| crystal | space group | system | theory | remark | result |
|---|---|---|---|---|---|
| Co7Ga | Fm-3m | - | PET-OMat-S (machine-learned potential) | without LO-TO splitting | highest phonon wavenumber at q = 0 (without LO–TO splitting) 278 cm⁻¹ |
| Zn3Al | C2/m | -2% biaxial strain parallel to (010) | r2SCAN+D4 | - | D(E) averaged from about 0.2 eV below to about 0.2 eV above E_F 0.257 states/eV per atom; Fermi-surface average of v_F 14.03 10⁵ m/s |